First-principles data

According to r²SCAN, Zr2TiNi3PdAs4 [Pm] has a Zr 4d PDOS at EF (states/eV/Zr atom) of 0.24, a Ti 3d PDOS at EF (states/eV/Ti atom) of 0.46, a Ni 3d PDOS at EF (states/eV/Ni atom) of 0.18, a Pd 4d PDOS at EF (states/eV/Pd atom) of 0.077, an As 4s PDOS at EF (states/eV/As atom) of 0.004 and an As 4p PDOS at EF (states/eV/As atom) of 0.064. At the r²SCAN level, Ga₂Ru₃Zr [P3̄m1, no. 164] shows an optical reflectivity R at 450 nm of 49 %, an optical reflectivity R at 550 nm of 46 %, an optical reflectivity R at 633 nm of 47 % and an optical reflectivity R at 650 nm of 47 %. According to r²SCAN, Au₅LaY₄ [P4/mmm, no. 123] has an elastic stiffness C11 of 129 GPa, an elastic stiffness C12 of 69.3 GPa, an elastic stiffness C13 of 69.1 GPa, an elastic stiffness C33 of 137 GPa, an elastic stiffness C44 of 29.1 GPa and an elastic stiffness C66 of 35.4 GPa. According to r²SCAN, ZnPt2Se3 [P-3m1] has an enthalpy of formation of -0.45 eV/atom.